Computed values

CdGaSbTe (R3m)
functional: r2SCAN+rVV10
shear modulus: 22.6 GPa
E-modulus: 58.6 GPa
Poisson's ratio: 0.30
density ρ: 5.72 g cm⁻³
bulk modulus B: 47.9 GPa
AU: 0.63

ThSiTe (I4/mmm)
functional: r2SCAN+rVV10
colour parameter L*: 69
CIELAB a*: -1
b* value: -8
C* value in CIELAB color space: 8

AgAuSe2 (silver gold selenide) (C2/m)
functional: r²SCAN
average Ag Bader charge: 0.35 e
average Au Bader charge: 0.17 e
average Se Bader charge: -0.26 e

Na3H2Cl (P-3m1)
functional: r²SCAN
1s-projected electron count per H site in the occupied bands: 1.6
normalized first moment of the occupied H 1s projected density of states about the VBM: -0.52 eV
3p-projected electron count per Cl site in the occupied bands: 5.8
normalized first moment of the occupied Cl 3p projected density of states about the VBM: -2.22 eV

LaRu2GeAs (I4mm)
functional: HSE
calculated E_gap: 0.0 eV

intermetallic Ti3Pd2In2 (R-3m)
functional: r²SCAN
Pd atomic magnetic moment μ(Pd): 0.06 μB

ThReBr (P-3m1)
functional: r2SCAN+rVV10
ratio of absorption cross-section to particle volume for a small sphere suspended in water at wavelengths of 400 to 700 nm: 11 μm²/μm³
ratio of absorption cross-section to particle volume for a small sphere suspended in water at wavelengths of 700 to 1350 nm: 5.6 μm²/μm³

intermetallic Ca2Pt3CuAl4 (P-4m2)
functional: r²SCAN
density of electronic states at εF: 0.45 per eV per atom

Sr(H2PO2)2 (C2/c)
functional: r2SCAN+rVV10
effective hole mass parallel to b: 2.4 m₀
effective hole mass mh parallel to [10−1]: 3.5 m₀
valence-band hole effective mass at an angle of 21° to the reciprocal axis c*: 8.5 m₀

intermetallic Ba2Sr (I4/mmm)
functional: r²SCAN
real part of the dielectric function at 633 nm: -5.4
imaginary permittivity ε″ at 633 nm: 7.3

Nb2Te4O13 (P-1)
functional: HSE
calculated minimum direct band gap: 3.95 eV
calculated fundamental gap including spin–orbit effects: 3.84 eV
calculated smallest same-k valence-to-conduction gap with SOC: 3.92 eV

Rb2CuMnI6 (rubidium copper manganese iodide) (Cm)
functional: r2SCAN+U+rVV10
bare plasma frequency ωpl: 0.29 eV
vF,rms: 1.30 ×10⁵ m/s
product of electrical resistivity ρ and carrier mean free path λ: 868 ×10⁻¹⁶ Ω m²
minimum unscreened plasma frequency: 0.16 eV
highest plasma frequency ωp in any direction: 0.35 eV
electrical resistivity times electron mean free path (ρ·λ) for transport along the best axis: 621 ×10⁻¹⁶ Ω m²

intermetallic Sc3CoNi8 (R3m)
functional: r²SCAN
heat of formation: -0.4 eV per atom

Pd6Bi2P (Fm-3m)
functional: r²SCAN
bare plasma frequency ωpl: 4.34 eV
vF,rms: 6.97 ×10⁵ m/s
product of electrical resistivity ρ and carrier mean free path λ: 19.3 ×10⁻¹⁶ Ω m²

intermetallic Cu4ZnAl3 (Pmma)
functional: r²SCAN
resistivity–mean free path product along the worst axis: 14.3 ×10⁻¹⁶ Ω m²

LiAgBaF6 (lithium silver barium fluoride) (P312)
functional: HSE
calculated minimum direct band gap: 3.01 eV

La2MnZrS6 (P21/c)
functional: r²SCAN
E above hull: 15 meV per atom
energy of cohesion: 5.50 eV per atom
density ρ: 4.51 g cm⁻³

TlSrNpBr6 (thallium strontium neptunium bromide) (P-31c)
functional: r2SCAN+U
4p-projected electron count per Br site in the occupied bands: 5.5
normalized first moment of the occupied Br 4p projected density of states about the VBM: -2.30 eV

NaCa2PuBr8 (P2/m)
functional: r2SCAN+rVV10
dNN(Ca–Br): 2.82 angstrom
dNN(Pu–Br): 2.86 angstrom
dNN(Na–Br): 2.88 angstrom

intermetallic SrInSnBi (Pmmm)
functional: r2SCAN+rVV10
real part of the dielectric function at 633 nm: -20
imaginary permittivity ε″ at 633 nm: 21

intermetallic La6Pt13Zn4 (Im-3m)
functional: r²SCAN
cell volume per atom: 20 Å³ per atom

intermetallic Zr2V17 (R-3m)
functional: r²SCAN
density of electronic states at εF: 0.88 per eV per atom

Ba2Au6AlGe (barium gold aluminum germanide) (Immm)
functional: r²SCAN
width of the hyperbolic region: 0.00 eV
⟨ε2^inter⟩ (800–2500 nm): 29

intermetallic Y2NiAu3Al4 (P-4m2)
functional: r²SCAN
Y 4d partial density of states at the Fermi level per eV per Y atom: 0.84
Ni 3d partial density of states at the Fermi level per eV per Ni atom: 0.70
Au 5d partial density of states at the Fermi level per eV per Au atom: 0.096
Al 3p partial density of states at the Fermi level per eV per Al atom: 0.39

intermetallic Ca2Pd3Ga4Al (P-4m2)
functional: r²SCAN
ratio of absorption cross-section to particle volume for a small sphere suspended in water at wavelengths of 400 to 700 nm: 32 μm²/μm³
ratio of absorption cross-section to particle volume for a small sphere suspended in water at wavelengths of 700 to 1350 nm: 3.2 μm²/μm³

intermetallic Zr2CuZn (P4/mmm)
functional: r²SCAN
⟨ε2^inter⟩ (800–2500 nm): 32

intermetallic YbNi2Zn3 (P6/mmm)
functional: r²SCAN
ε2 at 3 eV excluding the intraband (Drude) term: 12
ε2 at 5 eV excluding the intraband (Drude) term: 4.0

Ba2Au4ZnSi3 (barium gold zinc silicide) (P-4m2)
functional: r²SCAN
reflectivity (450 nm): 49 %
reflectivity (550 nm): 57 %
reflectivity (633 nm): 54 %
reflectivity (650 nm): 54 %

K3Na2TlBr6 (potassium sodium thallium bromide) (C2/m)
functional: r2SCAN+rVV10
normalized first moment of the occupied Br 4p projected density of states about the VBM: -1.52 eV

Dy3SnC (dysprosium tin carbide) (Pm-3m)
functional: r²SCAN
remark: metallic, and in good metals electrons carry most of the heat
electronic part of the thermal conductivity at room temperature derived from the electrical resistivity via the W–F law: 22 W/mK
Pugh's ductility index (B/G): 1.31
longitudinal wave velocity: 4.51 km s⁻¹
speed of sound (transverse waves): 2.78 km s⁻¹
average elastic wave velocity vm: 3.06 km s⁻¹
θD: 320 K
minimum lattice thermal conductivity: 0.69 W/mK

La4InSnN (lanthanum indium tin nitride) (Cmcm)
functional: r²SCAN
heat of formation: -1.0 eV per atom

intermetallic Fe2Co5Ir (I4/mmm)
functional: r²SCAN
Fe atomic magnetic moment μ(Fe): 3.00 μB
Ir atomic magnetic moment μ(Ir): 0.85 μB